DFT results

At the r²SCAN level, a neutral aluminum vacancy (next to 1 N) in Al$_3$Ga$_4$N$_3$P$_4$ in Cm (42-atom cell, from the pure elements) shows a formation energy of 3.94 eV.

According to LDA, a neutral nitrogen interstitial in Zn$_3$Ir$_3$Mg$_2$ in Amm2 (24-atom cell, from the pure elements) (remark: doubtful: it includes the strain energy of another functional's geometry) has a formation energy of -0.28 eV.

According to r²SCAN, aluminum-site gallium in AlPt$_2$Sc$_3$ in C2/m (1 in 6) has a density of states within about 0.4 eV of the Fermi energy of 0.574 states/eV per atom.

According to r2SCAN+SOC, PdPt$_2$Ca$_4$ in R$\bar{3}$m has a density of states within about 0.4 eV of the Fermi energy of 0.306 states/eV per atom.

According to r2SCAN+SOC, a neutral Hf vacancy (site 2 of 4) in Hf4Zr3C7 in R3m (42-atom cell) has a density of states within about 0.4 eV of the Fermi energy of 0.251 states/eV per atom.

At the HSE06 level, YNa$_2$KBr$_6$ in R3 shows a m$_e$* of 0.38 m0.

At the PBEsol level, palladium-site iron (13-fold site) in Sn$_2$Pd$_6$Te in P$\bar{6}$2m (1 in 18) (remark: doubtful) shows an energy of substitution of 1.53 eV.

At the WC level, Ni$_5$Mg in Cmmm shows a density of states within about 0.2 eV of the Fermi energy of 1.297 states/eV per atom, a spin polarisation of the electronic states near the Fermi level of -65.30 % and a largest single-site spin moment (m$_{max}$) of 0.441 μB.